triclinic RbInMo₈O₁₆ (space group P-1) by r²SCAN => crystallographic density Dx 5.68 g/cm³, signed distance to the hull of all other phases (positive above) 65 meV per atom, cohesive energy per atom 5.55 eV atom⁻¹
cubic Pd₁₂Cu₃Sn₄ (space group I-43d) by r²SCAN => crystallographic density Dx 10.82 g/cm³, cohesive energy per atom 4.22 eV atom⁻¹, DOS at the Fermi level 0.517 per eV per atom
CaSc8Pt10 (space group I4/m) by r²SCAN => crystallographic density Dx 10.86 g/cm³, signed distance to the hull of all other phases (positive above) 53 meV per atom, cohesive energy per atom 6.02 eV atom⁻¹, DOS at the Fermi level 0.53 per eV per atom
monoclinic Mg₁₃BeSn₁₃SiP₂₈ (space group C2) by r²SCANh => crystallographic density Dx 3.39 g/cm³, signed distance to the hull of all other phases (positive above) 12 meV per atom
tetragonal MgCoS₂ (space group I-42d) by r²SCAN => crystallographic density Dx 2.99 g/cm³, signed distance to the hull of all other phases (positive above) 60 meV per atom, cohesive energy per atom 4.12 eV atom⁻¹
PbCo7F16 (space group C2) by r²SCAN+U => crystallographic density Dx 5.18 g/cm³, signed distance to the hull of all other phases (positive above) 50 meV per atom
TbGa3 (space group Pm-3m) by r²SCAN => crystallographic density Dx 7.99 g/cm³, DOS at the Fermi level 0.419 per eV per atom
W2OsN (space group P63/mmc) by r²SCAN => crystallographic density Dx 18.98 g/cm³, signed distance to the hull of all other phases (positive above) 84 meV per atom, cohesive energy per atom 7.42 eV atom⁻¹, DOS at the Fermi level 0.25 per eV per atom
rhombohedral La₆NbO₁₂ (space group R-3) by GGA-PBEsol => crystallographic density Dx 6.24 g/cm³, signed distance to the hull of all other phases (positive above) 42 meV per atom, DOS at the Fermi level 0.56 per eV per atom
tetragonal NaCa₂Mg₈Rh₄ (space group I4/mmm) by r²SCAN => crystallographic density Dx 4.04 g/cm³, signed distance to the hull of all other phases (positive above) 85 meV per atom, cohesive energy per atom 3.01 eV atom⁻¹, DOS at the Fermi level 0.43 per eV per atom
triclinic Al₈CO₄N₄ (space group P1) by r²SCAN => crystallographic density Dx 3.04 g/cm³, signed distance to the hull of all other phases (positive above) 10 meV per atom, cohesive energy per atom 6.03 eV atom⁻¹
rhombohedral LaAcO₂ (space group R-3m) by r²SCAN => crystallographic density Dx 9.05 g/cm³, signed distance to the hull of all other phases (positive above) 137 meV per atom, cohesive energy per atom 6.20 eV atom⁻¹, DOS at the Fermi level 0.43 per eV per atom
monoclinic Cu₃HfO₄ (space group C2/m) by r²SCAN => crystallographic density Dx 6.90 g/cm³, signed distance to the hull of all other phases (positive above) 100 meV per atom, cohesive energy per atom 5.39 eV atom⁻¹
tetragonal WTeF₄ (space group I4mm) by r²SCAN+rVV10 => crystallographic density Dx 5.07 g/cm³, signed distance to the hull of all other phases (positive above) 159 meV per atom, cohesive energy per atom 4.50 eV atom⁻¹
orthorhombic Sc₃Os₂Si₃ (space group Cmcm) by r²SCAN => crystallographic density Dx 7.37 g/cm³, signed distance to the hull of all other phases (positive above) 9 meV per atom, cohesive energy per atom 6.17 eV atom⁻¹, DOS at the Fermi level 0.35 per eV per atom
Tm5Te8 (space group R-3m) by r²SCAN+rVV10 => crystallographic density Dx 7.14 g/cm³, signed distance to the hull of all other phases (positive above) 63 meV per atom, DOS at the Fermi level 0.34 per eV per atom